compound & space group & case & method & remark & result \\
\hline
monoclinic HfO$_2$ & - & Hf interstitial, charge -1, spin 1/2, about C1 symmetry, nucleus: Hf with 7 O at 2.08 to 2.32 Å and 1 Hf at 2.61 Å, 2.61 Å from the atom with the most spin & r²SCAN on HSE06 geometries & - & net spin on the atom (in its Voronoi cell) 0.112 electrons \\
Pt in place of one Al atom 5.4 Å below the Al-terminated Al3Ti(110) surface & - & - & rev-vdW-DF2 & - & height of Pt above the clean surface's top atoms -5.37 Å; displacement of Pt from the lattice site 0.02 Å; distance from Pt to the nearest Al 2.66 Å; distance from Pt to the nearest Ti 2.86 Å; Bader charge of Pt -2.77 e; largest displacement of a host atom 0.09 Å \\
wurtzite AlN & P63mc & O on N's site next to interstitial H, charge 0, Cs symmetry, local vibrational mode: the 3rd highest of 3 & r2SCAN & - & share of the mode's kinetic energy (on the defect's H) 0.94; angle of the motion from the c axis (for the defect's H) 12 degrees \\
polar orthorhombic (Pca21) HfO$_2$ with Be on 3.12% of the cation sites and compensating vacancies on 1.56% of the O sites & - & stress-free, one Hf$_{31}$BeO$_{63}$ SQS, homogeneous ferroelectric reversal along the tetragonal-mediated path & r²SCAN+rVV10 & this method missed its lab check; the tetragonal structure is distorted; real films switch at far lower fields & intrinsic coercive field from the path's steepest slope (forward) 15.1 MV/cm; intrinsic coercive field from the path's steepest slope (backward) 13.9 MV/cm \\
shorted metal-ferroelectric-metal structure of Pca2_1 Hf$_{0.5}$Zr$_{0.5}$O$_2$(111) with Ru(0001) as top and bottom electrodes & - & 6 cation planes thick, ordered alloy, hcp Ru strained to fit the film, abrupt single-domain model, polarization counted from cubic fluorite, polarized from bottom to top, with one O vacancy in the outermost layer at the bottom interface, one per 45 Å², neutral cell & PBEsol with a finer k-mesh on r²SCAN+rVV10 geometries & not checked against measurements & vacancy formation energy (relative to O2 at 0 K, uncorrected) 3.49 eV \\
N-precovered Rh(111) (4.0 N per nm²) with adsorbed CH$_2$C(O)CHC(CH$_2$)O & - & surface cell area 1.01 nm² & RPBE//rev-vdW-DF2 & the same calculation in rev-vdW-DF2 missed its lab check on clean surfaces & formation energy (against CH4(g), H2O(g) and H2(g)) 7.49 eV; change in adsorption energy from the clean surface (positive if weaker) 0.37 eV \\
non-defect O atom near the interface of a-InGaZn$_4$O$_7$ with an a-HfO$_2$ overlayer & - & 2.9 Å into the amorphous InGaZn4O7 from interface 2, total charge +1, reaction: O-H → H on another O, sought towards the channel's middle & HISS & one path at one site in one model; not checked against measurements & reverse barrier 0.16 eV \\
H$_2$* + F* → HF* + H* step on the Al-terminated (110) facet of Al$_3$Ta & - & - & harmonic transition-state theory on optB88-vdW//rev-vdW-DF2 & the same calculation in rev-vdW-DF2 missed its lab check on barriers & log10 of the forward rate constant in s⁻¹ (200 °C, per site at unit coverages) -6.8; log10 of the forward rate constant in s⁻¹ (300 °C, per site at unit coverages) -3.8; log10 of the forward rate constant in s⁻¹ (400 °C, per site at unit coverages) -1.7; log10 of the backward rate constant in s⁻¹ (300 °C, per site at unit coverages) 12.0 \\
cubic AlP & - & Ti interstitial & r²SCAN with HSE06 band edges & a lower state may be missing; less sure for a partly filled d or f shell & transition level above valence band (+2/+1) 0.85 eV; transition level below conduction band (+2/+1) 1.43 eV \\
amorphous indium zinc oxide with an atomic In:Zn ratio of 5:1 & - & O atom (bonded to 3 In; 3.50 Å from the defect) at an O vacancy (charge 0; the missing O was bonded to 3 In and 1 Zn; nearest metals In at 1.8 Å, Zn at 2.4 Å, In at 2.6 Å, In at 2.7 Å and In at 3.0 Å) & HSE06 on r²SCAN geometries & such values missed their lab check; a learned potential made the glass; it may ionize in a larger cell & quadrupole coupling C_Q of ¹⁷O 4.00 MHz \\
the gas-phase dissociative ionization e⁻ + TiMeF → TiMe⁺ + F + 2 e⁻ & - & - & B2GP-PLYP-D3(BJ)//ωB97X-D3(BJ) & not checked against measurements & thermochemical threshold energy at 0 K 12.73 eV \\
an isolated pair of neutral W and Tl atoms & - & lowest electronic state found, classical scattering by the repulsive part of the potential, by centre-of-mass energy & scalar-relativistic CCSD(T) & not checked against measurements; less sure, as one determinant describes the pair poorly & momentum-transfer cross section (at 100 eV) 5.92 Å²; momentum-transfer cross section (at 300 eV) 3.85 Å² \\
gaseous SbH2(NHMe) & - & name: dihydrido(methylamido)antimony & binary-encounter-Bethe (BEB) theory on Hartree-Fock orbitals with an ωB97M-V threshold & not checked against measurements & total electron-impact ionization cross section at 70 eV 10.6 Å²; total electron-impact ionization cross section at 100 eV 10.0 Å²; total electron-impact ionization cross section at 200 eV 7.65 Å²; total electron-impact ionization cross section at 500 eV 4.35 Å²; total electron-impact ionization cross section at 1000 eV 2.60 Å² \\
zinc-blende GeSi & - & Fe atom occupying a Si lattice site, ordered alloy, total magnetic moment 4 μB for q = 0 and 5 μB for q = -1 & HSE06 & the spin is unsure; such values missed their lab check & relaxation energy (charge 0, from the geometry of charge -1) 0.04 eV; Huang Rhys factor (charge 0, from the geometry of charge -1) 2.6; effective phonon energy (charge 0, along the 0/-1 configuration coordinate) 15 meV; relaxation energy (charge -1, from the geometry of charge 0) 0.05 eV; Huang Rhys factor (charge -1, from the geometry of charge 0) 3.1; effective phonon energy (charge -1, along the 0/-1 configuration coordinate) 17 meV \\
isolated neutral Na–Ba atom pair & - & lowest-energy state found, with respect to the isolated atoms & scalar-relativistic LDA & not checked against measurements & interaction energy (1.8 Å apart) 7.664 eV; interaction energy (2 Å apart) 4.172 eV; interaction energy (2.2 Å apart) 2.372 eV; interaction energy (2.4 Å apart) 1.373 eV; interaction energy (2.6 Å apart) 0.771 eV; interaction energy (2.8 Å apart) 0.315 eV \\
second reaction intermediate for cleavage of the Si–N bond in Si(NH$_2$)$_3$-NHSi(NH$_2$)$_3$ (silicon nitride cluster model) by OH⁻ in aqueous solution & - & 3 further explicit waters, etchant at 1 mol/L, associative path; at this point: adduct & ωB97M-V/SMD//B3LYP-D4 & - & Si-N Wiberg bond order (bond to the leaving group) 0.71; intrinsic atomic orbital charge on the central Si 1.72 e; intrinsic atomic orbital charge on the leaving N -1.19 e; Si-O Wiberg bond order (new bond) 0.60 \\